Simulation summary

## amorphous In-Ga-Zn oxide (In:Ga:Zn = 2:1:1), O atom (bonded to 2 Ga and 1 Zn; 3.64 Å from the defect) at an O vacancy (charge +2; the missing O was bonded to 2 In and 1 Zn; nearest metals In at 2.5 Å, In at 2.5 Å, Zn at 2.6 Å, Ga at 2.7 Å and Ga at 3.4 Å)
HSE06 on r²SCAN geometries results
remark: such values missed their lab check; a learned potential made the glass
¹⁷O quadrupole coupling C_Q (eQV_zz/h): 4.99 MHz

## non-crystalline In–Ga–Zn oxide with [In]:[Ga]:[Zn] = 3:1:1, O atom (neighbours In at 2.03 Å (which has 5 O), In at 2.04 Å (4 O), In at 2.15 Å (6 O); 2.81 Å from the defect) at an O vacancy holding one H (charge -1; as H on metal; the missing O was bonded to 3 In and 1 Ga; nearest metals Ga at 1.7 Å, In at 2.4 Å, In at 2.6 Å, In at 2.9 Å and In at 3.4 Å)
LAK on r²SCAN geometries results
remark: such values missed their lab check; a learned potential made the glass; it may ionize in a larger cell; metals trap two of the electrons, and in HSE06 such forms are almost never as stable as charge +1; includes a lasting rearrangement of the glass; the sign means little, as η is near 1
¹⁷O quadrupole coupling C_Q (eQV_zz/h): -2.95 MHz
electric-field-gradient (EFG) asymmetry η: 0.85

## amorphous-phase InGaZnO$_{4}$, O atom (bonded to 2 In and 1 Ga at 1.90 to 2.17 Å), defect-free, quenched sample 1
HSE06 on r²SCAN geometries results
remark: such values missed their lab check; a learned potential made the glass
¹⁷O quadrupole coupling C_Q (eQV_zz/h): 5.34 MHz

## non-crystalline In–Ga–Zn oxide with [In]:[Ga]:[Zn] = 2:2:1, O atom (bonded to 2 In and 2 Ga at 1.91 to 2.26 Å), defect-free, quenched sample 3
HSE06 on r²SCAN geometries results
remark: such values missed their lab check; a learned potential made the glass
¹⁷O quadrupole coupling C_Q (eQV_zz/h): -2.47 MHz

## amorphous ternary oxide containing indium and gallium in a mole ratio of 1 to 1, O atom (bonded to 2 In and 2 Ga; 3.13 Å from the defect) at an O vacancy (charge +2; the missing O was bonded to 2 In and 1 Ga; nearest metals Ga at 2.5 Å, In at 2.5 Å, In at 2.6 Å, Ga at 2.7 Å and In at 3.4 Å)
HSE06 on r²SCAN geometries results
remark: such values missed their lab check; a learned potential made the glass
¹⁷O quadrupole coupling C_Q (eQV_zz/h): -2.09 MHz

## non-crystalline In–Ga–Zn oxide with [In]:[Ga]:[Zn] = 1:1:2, O atom (bonded to 1 In, 1 Ga and 2 Zn; 3.83 Å from the defect) at interstitial H (charge -1; as H on metal; nearest metals Zn at 1.7 Å, Zn at 1.9 Å, In at 2.2 Å, Zn at 2.7 Å and Ga at 3.5 Å)
r2SCAN results
remark: such values missed their lab check; a learned potential made the glass; usually not the lowest form at this charge
¹⁷O quadrupole coupling C_Q (eQV_zz/h): 2.98 MHz
electric-field-gradient (EFG) asymmetry η: 0.60

## non-crystalline In–Ga–Zn oxide with [In]:[Ga]:[Zn] = 5:1:6, O atom (bonded to 1 In and 3 Zn; 3.08 Å from the defect) at an O vacancy (charge 0; the missing O was bonded to 4 In; nearest metals In at 1.5 Å, In at 2.1 Å, In at 2.2 Å, In at 2.6 Å and Zn at 3.7 Å)
HSE06 on r²SCAN geometries results
remark: such values missed their lab check; a learned potential made the glass
¹⁷O quadrupole coupling C_Q (eQV_zz/h): -2.36 MHz

## amorphous ternary oxide containing indium and zinc in a mole ratio of 5 to 1, O atom (bonded to 3 In; 2.40 Å from the defect) at interstitial H (charge -1; as a hydroxyl; nearest metals Zn at 2.1 Å, In at 2.5 Å, In at 2.5 Å, In at 2.6 Å and In at 3.2 Å)
HSE06 on r²SCAN geometries results
remark: such values missed their lab check; a learned potential made the glass; it may ionize in a larger cell; metals trap two of the electrons, and in HSE06 such forms are almost never as stable as charge +1
¹⁷O quadrupole coupling C_Q (eQV_zz/h): 6.07 MHz

## amorphous-phase In$_{2}$O$_{3}$, O atom (bonded to 3 In; 3.79 Å from the defect) at an O vacancy holding one H (charge -1; as H on metal; the missing O was bonded to 3 In; nearest metals In at 2.1 Å, In at 2.4 Å, In at 2.5 Å, In at 3.2 Å and In at 3.6 Å)
LAK on r²SCAN geometries results
remark: such values missed their lab check; a learned potential made the glass; it may ionize in a larger cell; metals trap two of the electrons, and in HSE06 such forms are almost never as stable as charge +1; includes a lasting rearrangement of the glass
¹⁷O quadrupole coupling C_Q (eQV_zz/h): 5.05 MHz

## amorphous-phase Ga$_{2}$O$_{3}$, O atom (bonded to 3 Ga at 1.85 to 1.90 Å) (the higher in coupling of 2 such), defect-free, quenched sample 3
r²SCAN with semicore states results
remark: such values missed their lab check; a learned potential made the glass
¹⁷O quadrupole coupling C_Q (eQV_zz/h): 5.28 MHz

## non-crystalline In–Ga–Zn oxide with [In]:[Ga]:[Zn] = 1:3:6, O atom (bonded to 2 Ga and 2 Zn; 3.80 Å from the defect) at interstitial H (charge -1; as H on metal; nearest metals Ga at 1.7 Å, Zn at 1.8 Å, Ga at 2.2 Å, Ga at 2.6 Å and In at 3.5 Å)
HSE06 on r²SCAN geometries results
remark: such values missed their lab check; a learned potential made the glass; usually not the lowest form at this charge
¹⁷O quadrupole coupling C_Q (eQV_zz/h): 3.82 MHz

## amorphous In-Ga-Zn oxide (In:Ga:Zn = 3:1:2), O atom (bonded to 2 In and 2 Zn; 3.36 Å from the defect) at an O vacancy (charge 0; the missing O was bonded to 3 In; nearest metals In at 1.3 Å, In at 1.9 Å, In at 2.6 Å, In at 3.6 Å and Zn at 3.8 Å)
LAK on r²SCAN geometries results
remark: such values missed their lab check; a learned potential made the glass
¹⁷O quadrupole coupling C_Q (eQV_zz/h): 1.83 MHz